Simulation summary

Al<sub>3</sub>Ru<sub>2</sub> [#139], N bound to the Ru vacancy, N in 5-fold Al coordination by RPBE on rescaled r2SCAN geometries (remark: not checked against measurements) -> ZPE-uncorrected E<sub>bind</sub>(N_i–vacancy) with attraction taken as positive 1.13 eV, trapping energy of interstitial nitrogen at the vacancy (positive if trapping is favourable, including r2SCAN zero-point energy) 1.13 eV
AlIr [#221], N bound to the Ir vacancy, N adjacent to 4 Al and 1 Ir by RPBE on rescaled r2SCAN geometries (remark: not checked against measurements; the real crystal is probably full of vacancies, unlike this ideal one) -> ZPE-uncorrected E<sub>bind</sub>(N_i–vacancy) with attraction taken as positive 2.18 eV, trapping energy of interstitial nitrogen at the vacancy (positive if trapping is favourable, including r2SCAN zero-point energy) 2.19 eV